Ga2AlN3 (No. 21); PET-OMat-S (machine-learned potential); enthalpy of formation: -0.82 eV per atom
Au3Cu7 (No. 12); r²SCAN; computed band gap E_g: 0.00 eV
L12 TiPt3 (No. 221), -0.5% uniaxial strain along [001]; HSE06; average Fermi velocity: 3.564 10⁵ m/s; strain-induced change in total energy: 0.278 meV atom⁻¹; uniaxial tensile stress (negative in compression): -1.222 GPa
In4AlPSb4 (No. 160); PBEsol; mean atomic volume: 31.6 Å³ per atom